Calculations on the $\mathrm{Au_{i}}$ defect in alpha-quartz SiO$_2$ (P3$_2$21) (total magnetic moment 0 μB for q = +1 and 1 μB for q = 0) with r²SCAN (remark: one charge is never the lowest (negative U)) yield a mass-weighted displacement ΔQ between charge states +1 and 0 of 7.31 amu^½ Å and a maximum displacement of any atom between the q = +1 and q = 0 geometries of 0.45 Å.